Simulation summary

gaseous Sc(SH)2, name: bis(sulfanyl)scandium
functional: ωB97X-D3(BJ)
center–ligand internuclear distance R(Sc–S): 2.393 Å
∠S–Sc–S: 146 °

gaseous ScS⁻, singlet, anion of: scandium monosulfide
functional: ωB97X-D3(BJ)
R_Sc–S: 2.171 Å